KMgP [P4/nmm]
functional: r²SCAN+rVV10
density: 2.13 g/cm3
cohesive energy (E<sub>coh</sub>): 2.91 eV/atom

Pd<sub>5</sub>TlAs [P4/mmm]
functional: r2SCAN
density: 11.66 g/cm3
formation energy with respect to competing phases: -56 meV per atom
cohesive energy (E<sub>coh</sub>): 4.01 eV/atom
density of states at the Fermi level: 0.15 per eV per atom

cesium tin chloride (CsSnCl<sub>3</sub>) [Pnma]
functional: r²SCAN+rVV10
density: 3.57 g/cm3
formation energy with respect to competing phases: 23 meV per atom
cohesive energy (E<sub>coh</sub>): 3.34 eV/atom
experiment: CsSnCl3 (monoclinic, P21/c): density 3.46 g/cm³ (single crystal, X-ray density)

Tl<sub>2</sub>MoS<sub>4</sub> [I-42m]
functional: r²SCAN+rVV10
density: 5.19 g/cm3
formation energy with respect to competing phases: 72 meV per atom
cohesive energy (E<sub>coh</sub>): 3.83 eV/atom

B-type yttrium oxide
functional: r2SCAN
density: 5.45 g/cm3
formation energy with respect to competing phases: 34 meV per atom
cohesive energy (E<sub>coh</sub>): 7.19 eV/atom
experiment: density 5.43 g/cm³ (monoclinic); Y2O3 (cubic, Ia-3): cohesive energy 7.2726 eV per atom (0 K)

bismuth telluroiodide (BiTeI) [P3m1]
functional: r²SCAN+rVV10
density: 6.68 g/cm3
formation energy with respect to competing phases: -33 meV per atom
cohesive energy (E<sub>coh</sub>): 2.58 eV/atom
experiment: density 6.91 g/cm³ (experimental density)

half-Heusler YbPdSb
functional: r²SCAN+rVV10
density: 9.55 g/cm3
formation energy with respect to competing phases: 41 meV per atom
cohesive energy (E<sub>coh</sub>): 4.21 eV/atom
density of states at the Fermi level: 2.04 per eV per atom

r-BS [R-3m]
functional: r²SCAN+rVV10
density: 2.59 g/cm3
formation energy with respect to competing phases: -47 meV per atom
cohesive energy (E<sub>coh</sub>): 5.18 eV/atom

Pr<sub>2</sub>NiAs<sub>2</sub> [P6<sub>3</sub>/mmc]
functional: r2SCAN
density: 7.05 g/cm3
formation energy with respect to competing phases: 46 meV per atom
density of states at the Fermi level: 0.28 per eV per atom

rubidium hydrosulfide (RbHS) [P2<sub>1</sub>/m]
functional: r²SCAN+rVV10
density: 2.56 g/cm3
formation energy with respect to competing phases: 13 meV per atom
cohesive energy (E<sub>coh</sub>): 3.00 eV/atom

tetragonal SmCu2Si2 [I4/mmm, tetragonal]
functional: PBEsol
density: 7.08 g/cm3
density of states at the Fermi level: 0.25 per eV per atom

Ru<sub>2</sub>AlSi<sub>2</sub> [P4/mmm]
functional: r2SCAN
density: 6.79 g/cm3
formation energy with respect to competing phases: 28 meV per atom
cohesive energy (E<sub>coh</sub>): 5.78 eV/atom
density of states at the Fermi level: 0.35 per eV per atom

BaHgO<sub>2</sub> [R-3m]
functional: r2SCAN
density: 6.44 g/cm3
formation energy with respect to competing phases: -173 meV per atom
cohesive energy (E<sub>coh</sub>): 3.81 eV/atom

C49 titanium disilicide [Cmcm]
functional: r2SCAN
density: 4.07 g/cm3
cohesive energy (E<sub>coh</sub>): 5.22 eV/atom
density of states at the Fermi level: 0.24 per eV per atom
experiment: density 3.85 g/cm³ (C49, X-ray)

Li<sub>2</sub>CaO<sub>2</sub> [P-3m1]
functional: r2SCAN
density: 2.74 g/cm3
formation energy with respect to competing phases: 26 meV per atom
cohesive energy (E<sub>coh</sub>): 4.63 eV/atom

CsK2BN2 [I4/mmm]
functional: r2SCAN
density: 3.28 g/cm3
formation energy with respect to competing phases: -15 meV per atom
cohesive energy (E<sub>coh</sub>): 3.59 eV/atom

Ti<sub>3</sub>Nb<sub>2</sub>Ge<sub>3</sub> [P6<sub>3</sub>/mcm]
functional: r2SCAN
density: 6.78 g/cm3
formation energy with respect to competing phases: 31 meV per atom
cohesive energy (E<sub>coh</sub>): 5.46 eV/atom
density of states at the Fermi level: 0.65 per eV per atom

Sr3Sn4Te7 [R3]
functional: r²SCAN+rVV10
density: 5.63 g/cm3
formation energy with respect to competing phases: 46 meV per atom
cohesive energy (E<sub>coh</sub>): 3.65 eV/atom

double perovskite Cs<sub>2</sub>NaScBr<sub>6</sub> [Fm-3m]
functional: r2SCAN
density: 3.95 g/cm3
formation energy with respect to competing phases: -12 meV per atom
cohesive energy (E<sub>coh</sub>): 3.48 eV/atom

LaRu<sub>2</sub> [P6<sub>3</sub>/mmc]
functional: PBE
density: 9.89 g/cm3
formation energy with respect to competing phases: 14 meV per atom
cohesive energy (E<sub>coh</sub>): 6.03 eV/atom
density of states at the Fermi level: 1.11 per eV per atom

LiCuO2 [Cmme]
functional: r²SCAN+rVV10
density: 4.47 g/cm3
formation energy with respect to competing phases: 54 meV per atom
cohesive energy (E<sub>coh</sub>): 4.13 eV/atom

GaRhO<sub>3</sub> [R-3]
functional: r2SCAN
density: 7.19 g/cm3
cohesive energy (E<sub>coh</sub>): 4.79 eV/atom

CaNi<sub>2</sub>B<sub>2</sub> [I4/mmm]
functional: r2SCAN
density: 4.82 g/cm3
cohesive energy (E<sub>coh</sub>): 5.05 eV/atom
density of states at the Fermi level: 0.414 per eV per atom

Sm<sub>6</sub>Cu<sub>16</sub>Al<sub>7</sub> [R3m]
functional: r2SCAN
density: 7.36 g/cm3
formation energy with respect to competing phases: 55 meV per atom
density of states at the Fermi level: 0.50 per eV per atom

3R-AgScO<sub>2</sub>
functional: r2SCAN
density: 5.57 g/cm3
formation energy with respect to competing phases: -32 meV per atom
cohesive energy (E<sub>coh</sub>): 5.64 eV/atom

Ca3Ni8Pd [R-3m]
functional: r2SCAN
density: 6.57 g/cm3
cohesive energy (E<sub>coh</sub>): 4.15 eV/atom
density of states at the Fermi level: 0.611 per eV per atom

Tm2TeS2 [Immm]
functional: r²SCAN+rVV10
density: 6.20 g/cm3
formation energy with respect to competing phases: 3 meV per atom

BaAg [Pnma]
functional: r2SCAN
density: 5.63 g/cm3
formation energy with respect to competing phases: -29 meV per atom
cohesive energy (E<sub>coh</sub>): 2.72 eV/atom
density of states at the Fermi level: 0.66 per eV per atom
experiment: density 5.68 g/cm³ (FeB type, X-ray diffraction)

GaAlPSe [P-3m1]
functional: optB86b-vdW
density: 3.76 g/cm3
formation energy with respect to competing phases: 6 meV per atom

IrCu<sub>6</sub>Ga [Fm-3m]
functional: r2SCAN
density: 10.91 g/cm3
formation energy with respect to competing phases: 99 meV per atom
cohesive energy (E<sub>coh</sub>): 4.18 eV/atom
density of states at the Fermi level: 0.33 per eV per atom

L21 ScCu<sub>2</sub>Al
functional: r2SCAN
density: 5.67 g/cm3
formation energy with respect to competing phases: -18 meV per atom
cohesive energy (E<sub>coh</sub>): 4.29 eV/atom
density of states at the Fermi level: 0.36 per eV per atom

YRhSi [Pnma]
functional: r²SCAN+rVV10
density: 6.83 g/cm3
formation energy with respect to competing phases: -10 meV per atom
cohesive energy (E<sub>coh</sub>): 6.11 eV/atom
density of states at the Fermi level: 0.42 per eV per atom